rock-salt MgO with 1 Ti in place of Mg and 1 vacant Mg site in a 16 f.u. cell, minimum-energy configuration among those sampled, fully optimized, I4/mmm symmetry, a ≤ b ≤ c in pseudocubic notation by r²SCAN+rVV10 (remark: this method missed its lab check) => soft-mode frequency along a 243 cm-1, soft-mode frequency along b 243 cm-1, soft-mode frequency along c 331 cm-1, soft-mode share of the ionic permittivity along a 0.21, soft-mode share of the ionic permittivity along b 0.21, soft-mode share of the ionic permittivity along c 0.33
SrZrO3–BaZrO3 perovskite superlattice with (110) orientation, repeated bilayers of 1 and 1 cation planes, free of stress, P42/nmc symmetry, pseudocubic axes chosen so that a ≤ b by GGA-PBEsol (remark: the same calculation in r2SCAN+rVV10 missed its lab check; functionals disagree on whether it's polar; its symmetry isn't settled) => soft-mode frequency along a 116 cm-1, soft-mode frequency along b 116 cm-1, soft-mode frequency along c -9 cm-1, soft-mode share of the ionic permittivity along a 0.15, soft-mode share of the ionic permittivity along b 0.15, soft-mode share of the ionic permittivity along c 0.97
rock-salt CaO with 2 Ba for Ca in 16 formula units, one quasi-random cell, stress-free, space group Fmmm, pseudocubic axes a ≤ b ≤ c by r²SCAN+rVV10 (remark: this method missed its lab check) => soft-mode frequency along a 95 cm-1, soft-mode frequency along b 95 cm-1, soft-mode frequency along c 117 cm-1, soft-mode share of the ionic permittivity along a 0.13, soft-mode share of the ionic permittivity along b 0.13, soft-mode share of the ionic permittivity along c 0.23
layered Ruddlesden-Popper perovskite Sr5Sn4O13, Cmc21, zero stress, ideal RP cell axes, a ≤ b by r²SCAN+rVV10 (remark: this method missed its lab check) => soft-mode frequency along a 143 cm-1, soft-mode frequency along b 143 cm-1, soft-mode frequency along c 154 cm-1, soft-mode share of the ionic permittivity along a 0.17, soft-mode share of the ionic permittivity along b 0.17, soft-mode share of the ionic permittivity along c 0.22
layered Ruddlesden-Popper perovskite Ca5Zr4O13, Cmc21, zero stress, ideal RP cell axes, a ≤ b by GGA-PBEsol (remark: the same calculation in r2SCAN+rVV10 missed its lab check) => soft-mode frequency along a 200 cm-1, soft-mode frequency along b 200 cm-1, soft-mode frequency along c 98 cm-1, soft-mode share of the ionic permittivity along a 0.12, soft-mode share of the ionic permittivity along b 0.12, soft-mode share of the ionic permittivity along c 0.31
perovskite BaTiO3:La,Ga (4 La_Ba + 4 Ga_Ti per 8 f.u.), Cc structure, single quasi-random supercell, no applied stress, pseudo-cubic axes a, b, c from shortest to longest by r²SCAN+rVV10 (remark: this method missed its lab check) => soft-mode frequency along a 81 cm-1, soft-mode frequency along b 81 cm-1, soft-mode frequency along c 93 cm-1, soft-mode share of the ionic permittivity along a 0.13, soft-mode share of the ionic permittivity along b 0.13, soft-mode share of the ionic permittivity along c 0.20
perovskite CaTiO3 with 2 Na for Ca and 2 Ta for Ti in 8 formula units, one quasi-random cell, stress-free, space group P1, pseudocubic axes a ≤ b ≤ c by GGA-PBEsol (remark: the same calculation in r2SCAN+rVV10 missed its lab check; the perovskite cell's tilts and polarity may come from its cation order; the cell is polar, so this may be a frozen ferroelectric's response) => soft-mode frequency along a 53 cm-1, soft-mode frequency along b 53 cm-1, soft-mode frequency along c 239 cm-1, soft-mode share of the ionic permittivity along a 0.68, soft-mode share of the ionic permittivity along b 0.18, soft-mode share of the ionic permittivity along c 0.13
cell of 16 BaO formula units in the NaCl structure with 2 Mg substituting for Ba, one fully relaxed SQS supercell, Cm symmetry, a_pc ≤ b_pc ≤ c_pc by r²SCAN+rVV10 (remark: this method missed its lab check) => soft-mode frequency along a 150 cm-1, soft-mode frequency along b 150 cm-1, soft-mode frequency along c 140 cm-1, soft-mode share of the ionic permittivity along a 0.25, soft-mode share of the ionic permittivity along b 0.25, soft-mode share of the ionic permittivity along c 0.18
Cd-doped SrHfO3 perovskite (1 Cd replacing Sr per 8 f.u.), space group P-4m2, zero stress, pseudocubic axes with a ≤ b ≤ c by LDA (remark: the same calculation in r2SCAN+rVV10 missed its lab check) => soft-mode frequency along a 36 cm-1, soft-mode frequency along b 36 cm-1, soft-mode frequency along c 39 cm-1, soft-mode share of the ionic permittivity along a 0.28, soft-mode share of the ionic permittivity along b 0.28, soft-mode share of the ionic permittivity along c 0.63